zinc-blende ZnS(110), with one H2S for each top Zn, a third of them split into SH and H, etch step *Zn + *SH + HBr(g) → *Zn-Br + H2S(g) (HBr turning SH into H2S), 1.22 nm² supercell / r2SCAN+rVV10 (remark: the reference surface relaxed to a lower form) / zero-point correction to the adsorption energy before reaction: 0.02 eV / ΔZPE of reaction (separated reactants → separated products): 0.01 eV
β-Si$_{3}$N$_{4}$(0001) with surface group densities of 6.0 nm⁻² for NH$_{2}$ and 6.0 nm⁻² for NH, etch step (*N)2TiF2 + HF(g) → (*N)TiF3 + *NH (HF breaking the Ti-N back bond; once the site has reacted with 1 HF; Ti in place of the reacting Si atom; the site also has a dative bond to *NH2), cell area 1.50 nm² / r2SCAN+rVV10 (remark: a lower adsorbed state, with the proton already passed, may exist) / ZPE correction to the reactant adsorption energy: 0.07 eV